Simulation summary

## ZrTiPt (P4/nmm)
GGA-PBEsol results
lowest optical phonon at the zone centre (negative if imaginary): 77.49 cm⁻¹

## TeAsCl (P3m1)
AFQMC results
cohesive energy: 2.608 eV/atom